DFT results

## S₂Ta, V_{S}⁰ defect in a sheet, S-rich environment, 36 atoms per supercell
DFT (LDA) results
remark: doubtful
formation energy: 2.43 eV

## GeSi5C5Sn (P3m1), In substituting for Si (site 1 of 5), 1 in 15
DFT (LDA) results
remark: doubtful: it includes the strain energy of another functional's geometry
substitution energy: 1.28 eV

## ordered Hf₀.₅Zr₀.₅SnS₂Se₂, 2D sheet
DFT-PBE results
lattice constant a: 3.731 Å
lattice constant b: 6.600 Å
mean distance to the nearest neighbour: 2.600 Å
height between the outermost atoms: 3.228 Å
mean distance from Hf to its 6 nearest neighbours: 2.638 Å
mean distance from Zr to its 6 nearest neighbours: 2.656 Å

## zinc-blende GeC (F-43m)
DFT-PBE results
volume: 12.2 Å³/atom

## CoCuSi₂, (010)-cut slab, around 12 Å in thickness, indices relative to the ordered structure's axes
DFT-PBE results
density of states within about 0.2 eV of the Fermi level: 0.504 states/eV per atom

## C49 Si₂Zr, (001) facet, 5.5 Å slab
DFT-PBE results
density of states within about 0.2 eV of the Fermi level: 0.515 states/eV per atom

## Te2MoO9 (P-3m1)
DFT-r2SCAN results
remark: doubtful
hole mass (harmonic mean over directions): 1.309 m_e

## ordered W₀.₅Mo₀.₅S₀.₅Te₁.₅ (C2/m), 2D sheet, layer count 2
rVV10 results
cleavage energy: 0.48 J/m2

## InTiF4 (P-43m), (110) surface, 7.3 Å film
DFT-PBE results
remark: doubtful: the cells may differ in a second way, such as a distortion that only some of them made, so their differences needn't come from the stated change
surface energy: 0.03 J/m2

## tetragonal rutile O₂Sn, (001) facet, 6.4 Å slab
rigid-ion Morse (force field) results
surface energy: 2.42 J/m2

## BiBr₂Cl₂Li (Cmmm), 2D sheet, layer count 3
PBEsol+D3(BJ) results
electron affinity: 4.13 eV

## CoCu (P-6m2), (11-20) surface, 6.2 Å film
vdW-DF-cx results
remark: doubtful: it includes the strain energy of another functional's geometry
surface energy: 2.64 J/m2